DFT results

Ru₆TaSc₅ (space group Cmmm, No. 65)
functional: DFT (r2SCAN)
scandium 3d density of states at the Fermi energy per eV per scandium atom: 0.40
tantalum 5d density of states at the Fermi energy per eV per tantalum atom: 0.58
ruthenium 4d density of states at the Fermi energy per eV per ruthenium atom: 0.43

Zr₃Y₂Ge₄ (space group P2₁/c, No. 14)
functional: DFT (r2SCAN)
yttrium 4d density of states at the Fermi energy per eV per yttrium atom: 0.72
zirconium 4d density of states at the Fermi energy per eV per zirconium atom: 1.09
germanium 4s density of states at the Fermi energy per eV per germanium atom: 0.008
germanium 4p density of states at the Fermi energy per eV per germanium atom: 0.11

VRu₂Ge (space group P4/mmm, No. 123)
functional: DFT (r2SCAN)
ruthenium 4d density of states at the Fermi energy per eV per ruthenium atom: 0.17
vanadium 3d density of states at the Fermi energy per eV per vanadium atom: 0.99
germanium 4s density of states at the Fermi energy per eV per germanium atom: 0.033
germanium 4p density of states at the Fermi energy per eV per germanium atom: 0.018

InTi₃C (space group Cmcm, No. 63)
functional: DFT (r2SCAN)
titanium 3d density of states at the Fermi energy per eV per titanium atom: 1.05
indium 5s density of states at the Fermi energy per eV per indium atom: 0.023
indium 5p density of states at the Fermi energy per eV per indium atom: 0.22
carbon 2p density of states at the Fermi energy per eV per carbon atom: 0.055